We ran RPBE on rescaled PBEsol geometries on the silver impurity atom on the (111) facet of nickel in #225 (Ag adatom attached to the close-packed B-type step (triangular microfacet) of unreconstructed vicinal (332), terrace width 11.3 Å, one Ag per 7.3 Å of step) and found that its magnetic moment on the Ag atom is 0.0 μ_B.

We ran ωB97M-V//ωB97X-D3(BJ) on the gas-phase dissociation TeH(OSiMe3)⁻ → TeH + OSiMe3⁻ (remark: not checked against measurements) and found that its dissociation energy D_0 is 0.75 eV.

We ran optB88-vdW//rev-vdW-DF2 on the elementary step AlF$_2$* + * → AlF* + F* on Mo(321) (remark: the same calculation in rev-vdW-DF2 missed its lab check) and found that its activation energy from the adsorbed reactant is 0.13 eV.

When an isolated neutral Zr–La atom pair (head-on impact, CM-frame energies, lowest electronic state obtained) is calculated with scalar-relativistic LDA (remark: not checked against measurements), the distance of closest approach at 1000 eV is 0.705 angstrom and the distance of closest approach at 3000 eV is 0.506 angstrom.

When the gas-phase reaction RuCp(SiH3)(CO)2 → Ru(SiH3)(CO)2 + Cp is calculated with ωB97M-V//PBE0-D3(BJ) (remark: not checked against measurements; unsure, as CCSD(T) disagrees), the BDE at 298 K is 454.5 kJ/mol, the reaction Gibbs free energy at 298 K and 1 bar is 388 kJ/mol, the reaction Gibbs free energy at 500 K and 1 bar is 342 kJ/mol and the reaction Gibbs free energy at 700 K and 1 bar is 297 kJ/mol.

When iPrOH adsorbed on bare Ti(0001) (molecular adsorbate, areal density 0.84 nm⁻²) is calculated with vdW-DF2 (remark: at best metastable, as a reacted form is lower in r2SCAN+rVV10), the shortest O-Ti bond length between adsorbate and surface is 2.38 angstrom.

We ran DFT-HSE06 on a $\mathrm{Rh_{Zr}}$ center in baddeleyite (zirconium(IV) oxide) and found that its ZPL (e⁻ capture at q = 0) is 3.46 eV, its d$_{FC}$ (electron capture, initial charge state 0) is 0.80 eV, its mean energy of the phonons coupled to electron capture by a center of charge 0 is 75 meV, its S (Huang–Rhys, lower bound) for e⁻ capture at q = 0 is 10.6, its classical energy barrier to non-radiative electron capture by the defect in charge state 0 is 2.21 eV and its peak emission energy E$_{em}$ for electron capture at charge 0 (if radiative) is 2.66 eV.

When the reaction Si-F + HF → Si-F + HF of one molecule with one Si-F bond in fluorosilicate glass (SiOF) with 7% F (modelled as Si36F8O68) (at one 1.58 Å bond picked for a low transition state, with the attacked Si bonded to F at 1.58, O at 1.60, O at 1.61 and O at 1.61 Å, and the leaving F to Si at 1.58 Å, the 1st of 2 such) is calculated with transition-state theory on r2SCAN+rVV10 (remark: not checked against measurements; the glass is a bond-switching model; may be several orders of magnitude too high; no tunnelling or back reaction), the base-10 logarithm of the unimolecular rate constant in s⁻¹ for reaction of the pre-reactive complex at 25 °C is -10.7 and the common logarithm of the rate per bond in s⁻¹ at sorption equilibrium with 1 bar of gas at 25 °C is -10.9.

We ran DFT (LDA) on Hf$_{0.5}$Zr$_{0.5}$O$_2$ in the tetragonal P42/nmc phase with 6.25% titanium substitution on the cation sublattice (σ = 0, single SQS configuration, Hf$_{15}$Zr$_{15}$Ti$_2$O$_{64}$) (remark: the same calculation in r2SCAN+rVV10 missed its lab check; the cell is held, and may deform if free; functionals disagree widely) and found that its tr(ε^S)/3 (static, relative) is 50.1, its smallest principal component of the clamped static dielectric tensor is 20.2, its ε$_2$^S (static, ε$_1$^S ≤ ε$_2$^S ≤ ε$_3$^S, principal values) is 62.4 and its ε$_{max}$^S (static, largest principal value) is 67.6.

We ran PBEsol ΔSCF on r2SCAN+rVV10 geometries on a surface W atom (bonded to 10 W, and to C of the adsorbate; level with the adsorbate-free surface's top heavy atom; one of 2 alike) beside the adsorbed product of the step AlMe3 → AlMe2* + Me* on adsorbate-free W(110) (coverage = 0.88/nm2) (remark: its lab check passed, but had no case like this; the product may have lower forms) and found that its E$_B$(W 4f7/2) (E$_F$ = 0, calibrated to one experimental line) is 31.22 eV and its ΔE$_B$(W 4f7/2) relative to the substrate line is -0.17 eV.

We ran DFT-r2SCAN on an O atom (bonded to 3 In; to 4 In without the defect; 3.16 Å from the defect) at an O vacancy (charge +2; the missing O was bonded to 3 In; nearest metals In at 2.1 Å, In at 2.5 Å, In at 3.3 Å, In at 3.4 Å and In at 3.5 Å) in amorphous In2O3 (remark: such values missed their lab check; a learned potential made the glass; includes a lasting rearrangement of the glass) and found that its oxygen-17 quadrupolar coupling C_Q is -2.93 MHz and its η$_Q$ is 0.79.

We ran PBEsol + Boltzmann transport with a constant relaxation time on TiAs2-type hafnium diantimonide (r2SCAN-relaxed structure, c < a < b) (remark: the same calculation in r2SCAN missed its lab check on Hall coefficients for a constant mean free path; the mean Hall coefficient's sign depends on the scattering that is assumed; so anisotropic that a polycrystal's value can lie far from the mean) and found that its initial slope dρ_H/dB of the ordinary Hall resistivity for B ∥ a at 295 K (negative if electron-like) is -9.19 ×10⁻¹⁰ m³/C, its ordinary R$_H$ at 295 K (H ∥ b, low-field limit, negative if electron-like) is -18.8 ×10⁻¹⁰ m³/C, its low-field ordinary R$_H$ (295 K, H ∥ c) is -49.9 ×10⁻¹⁰ m³/C and its directionally averaged low-field Hall coefficient R$_0$ at T = 295 K is -26.0 ×10⁻¹⁰ m³/C.

We ran transition-state theory on HSE06-D3(BJ)//r2SCAN+rVV10 on the reaction Mo(CO)6 → Mo(CO)5* + CO at a full inhibitor layer of ethanethiol (bound by EtSH + OH* → C2H5S* + H2O; 4.5 per nm²) on amorphous Al2O3 with 7.2 OH per nm² (1.11 nm² cell, gas at 10 Pa) (remark: not checked against measurements; from a constrained structure, not a true saddle; one patch of a glass that a learned potential made; the slab has a lower form; with estimated vibrations) and found that its log10 k$_{fwd}$ (k$_{fwd}$ in s⁻¹, adsorbed reactant) at 250 °C is -14.4.

We ran ωB97M-V//ωB97X-D3(BJ) on the gas-phase dissociation SiMe3(OAc)⁺ → SiMe3 + OAc⁺ (rearranged) (remark: not checked against measurements) and found that its dissociation energy D_0 is 4.10 eV.

When one chlorine atom incorporated on the nickel sublattice of NiSi at 5.0 Å below the Ni/Si-terminated (010) face (unit cell with b < a < c) is calculated with rev-vdW-DF2 (remark: this method missed its lab check on pure metals), the substitution energy with Cl referenced to HCl(g) − ½ H$_2$(g) and Ni to ferromagnetic bulk Ni is 5.08 eV.

We ran r2SCAN ΔSCF on r2SCAN+rVV10 geometries on a Si atom (bonded to O and 3 C) of intact adsorbed SiMe3(OMe) on clean (100)-oriented TiN surface (coverage = 0.86/nm2) (remark: not checked against measurements) and found that its initial-state part of the Si 2p3/2 shift (relative to Si bonded to O and 3 C in gaseous SiMe3(OMe), after adding the adsorbate-free surface's work function) is 1.01 eV.

We ran rev-vdW-DF2 on the band of the torsion of CH3 bonded to N (the lower in wavenumber of 2 such; one mode per cell) at the reacting site after the step N-H* + HfCp(NMe2)3 → N-Hf(C5H5)(NMe2)2* + HNMe2 on β-Si$_3$N$_4$(0001) functionalized with NH$_2$ at 6.0/nm² and NH at 6.0/nm² (1.5 nm² per periodic cell) (remark: not checked against measurements; the product may have lower forms; less sure, as it couples to atoms that were held) and found that its I$_{IR}$ per cell (E ⊥ surface) is 0.1 km/mol.

We ran CCSD(T)//ωB97X-D3(BJ) on AlCl3 + H2O2 → Al(OOH)Cl2 + HCl (gas-phase protonolysis) and found that its enthalpy of reaction at 298 K is -3.1 kJ/mol.

We ran DFT-PBEsol on Sr-doped polar orthorhombic ZrO$_2$ (Pca2₁) with Sr on 3.12% of cation sites and charge-compensating vacancies on 1.56% of O sites (Zr$_{31}$SrO$_{63}$ SQS (one configuration), (001) film strained biaxially by -2%, collective polarization reversal, anions crossing the cation planes, Pbcm-mediated) (remark: not checked against measurements) and found that its transition-state energy for polarization switching, relative to the initial polar state is 116.4 meV per formula unit, its reaction energy of polarization switching, E$_{final}$ − E$_{initial}$, without dopant rearrangement is -0.1 meV per formula unit and its c-axis spontaneous polarization, half the polarization change on switching is 63.1 μC cm⁻².

When cyclo-CH(O)CHCHCHCHCH adsorbed on Ir(111) is calculated with r2SCAN+rVV10//rev-vdW-DF2 (remark: the same calculation in rev-vdW-DF2 missed its lab check), the formation energy relative to H$_2$O(g), CH$_4$(g) and H$_2$(g) is 5.49 eV.

We ran HSE06 on r2SCAN geometries on an In atom (neighbours O at 2.08, 2.12, 2.15, 2.15, 2.30 and 2.40 Å; nearest metal In at 3.16 Å; 4.42 Å from the defect) at an O vacancy (charge +1; the missing O was bonded to 2 Ga and 3 Zn; nearest metals Ga at 1.6 Å, Zn at 2.3 Å, Zn at 2.4 Å, Ga at 2.4 Å and Zn at 2.4 Å) in low-density a-InGaZnO$_4$ (ρ = 5.53 g/cm³) (remark: not checked against measurements; a learned potential made the glass; this method's Ga and In couplings were 30 to 70% too small in two measured radicals; the isotropic part lacks core polarization; this form is never the stable one in HSE06) and found that its a$_{iso}$(¹¹⁵In) is 72.0 MHz, its ¹¹⁵In hyperfine coupling tensor principal component (smallest in magnitude) is 69.0 MHz, its ¹¹⁵In hyperfine coupling tensor principal component (intermediate in magnitude) is 69.4 MHz and its largest-magnitude principal value of the ¹¹⁵In hyperfine tensor is 77.6 MHz.

We ran ωB97M-V//ωB97X-D3(BJ) on the gas-phase dissociative ionization e⁻ + SiH(NMe2)3 → SiH(NMe2)2 + NMe2⁺ + 2 e⁻ (remark: not checked against measurements; a ground state's spin is unsure; the ion is taken intact, though it has a lower isomer) and found that its minimum energy thermochemically required for the reaction at 0 K is 13.02 eV.

We ran optB88-vdW//rev-vdW-DF2 on Ta(NH)I2 adsorbed on N-terminated ε-TaN(10-11) (remark: the same calculation in rev-vdW-DF2 missed its lab check) and found that its energy of formation from Ta(s), HI(g), NH$_3$(g) and H$_2$(g) is -6.16 eV.

We ran RPBE//r2SCAN+rVV10 on the etch step *HfF5 + *O + HF(g) + HF(g) → *HfF5-F + *O-H + HF(g) (HF splitting its H-F bond over HfF5 and O, with a second HF as the proton's relay) on fluorinated ($\bar{1}$11) surface of monoclinic HfO$_2$ with 18.3 F atoms per nm² (1.31 nm² slab cell) (remark: not checked against measurements; the surface is metastable, as it has a lower form) and found that its total co-adsorption energy of the two molecules in the initial state, negative for binding is -0.05 eV.

We ran DFT-r2SCAN on an O atom (bonded to 3 In and 1 Ga; 3.53 Å from the defect) at an O vacancy (charge 0; the missing O was bonded to 3 In and 1 Ga; nearest metals Ga at 1.6 Å, In at 1.9 Å, In at 2.4 Å, In at 2.5 Å and In at 3.7 Å) in amorphous ternary oxide containing indium and gallium in a mole ratio of 3 to 1 (remark: such values missed their lab check; a learned potential made the glass) and found that its oxygen-17 quadrupolar coupling C_Q is 1.99 MHz and its η$_Q$ is 0.82.

When C on O's site in ferroelectric LiTaO3 in R3c is calculated with DD-RSH-CAM, the charge-state transition level (+4/−2) referenced to the VBM is 4.37 eV and the charge-state transition level (+4/−2) under the CBM is 2.25 eV.

We ran harmonic transition-state theory on RPBE//rev-vdW-DF2 on the reaction CH3F* → CH3* + F* on Ru(0001) and found that its common logarithm of the rate constant of the back reaction in s⁻¹ per site, at 300 °C and unit coverages is -7.3 and its log10 of the reaction probability per gas-surface collision at 300 °C is -16.6.

When the reaction H$_2$O + Ga(OH)$_2$(SbH$_2$)(H$_2$O) → Ga(OH)$_3$(H$_2$O) + SbH$_3$ in aqueous solution (1 M in pure H2O, no dissociation, no explicit solvent waters) is calculated with DLPNO-CCSD(T)/CBS//B3LYP-D4 plus ωB97M-V/SMD solvation (remark: checked against only a few measurements), the Gibbs free energy of reaction at 25 °C is 2.2 kJ/mol.

When platinum digermanide in #58 (r2SCAN-relaxed structure, c < a < b) is calculated with DFT-PBEsol, the areal ballistic conductance for transport normal to the (111) plane is 0.447 ×10¹⁵ S/m².

When the aqueous oxidation of the Si-P bond of SiH2(OH)-PH2 (a cluster model of phosphorus-doped silicon) by H2O2 (microsolvated by 3 additional H2O, c(etchant) = 1 mol/L, oxidation in multiple steps) is calculated with ωB97M-V/C-PCM//B3LYP-D4 (remark: this method missed its lab check; in ωB97M-V/SMD it lies below a neighboring minimum, so is no barrier from that side), the free energy of TS1 (Si–O formation with H transfer) relative to the isolated reactants at 25 °C is 74.9 kJ/mol.

We ran rev-vdW-DF2 on solid C2H8Br2Si2 (SMILES Br[SiH2]CC[SiH2]Br) (molecular crystal, space group Pbca, 4 formula units per primitive cell) (remark: this method missed its lab check on differences between like compounds; probably too high, as the crystal has no thermal expansion or disorder) and found that its entropy of sublimation at 298 K and 1 bar is 207 J/(mol K).

When thermal ALD of Al3Ti on Al-terminated Al3Ti(110) from Ti(N(CH3)2)2Cl2, then AlH(CH3)2 (doses: 10 Pa for 2 s then 100 Pa for 10 s, with 5 s purges) is calculated with a mean-field microkinetic model on r2SCAN+rVV10//rev-vdW-DF2 (worse than guessing on published processes) (remark: this model missed its lab check; growth from the precursor alone may be false; the model has no sink for the precursor's carbon, so any that stays limits growth; saturation is unsure, as dense layers rebuild the surface; no growth of Al3Ti, with solid C favoured; that may be false, as this functional puts deposition too far uphill; the co-reactant alone keeps depositing its own metal; not yet steady), the net Al loading per cycle at T = 100 °C is 0.00 atoms/nm² and the net Ti loading per cycle at T = 100 °C is 0.00 atoms/nm².